Calculated properties

Calculations on yttrium on the aluminum site (Y_Al) in wurtzite AlN (charge +1, spin 1/2, about Cs symmetry, nucleus: N with 3 Al at 1.85 to 1.88 Å and 1 Y at 2.14 Å, 3.68 Å from the atom with the most spin, mean of 2 alike) with hybrid DFT (HSE06) yield a smallest-magnitude principal value of the ¹⁴N hyperfine tensor of -0.54 MHz, a ¹⁴N principal hyperfine coupling constant (middle by magnitude) of -0.81 MHz, a ¹⁴N HFC tensor principal value of greatest magnitude of 3.02 MHz and a core contribution to A_iso(¹⁴N) of -1.26 MHz.